Simulation summary

* AsBa4ClI2 (space group P2/m): HSE06 theoretical band gap with SOC 0.00 eV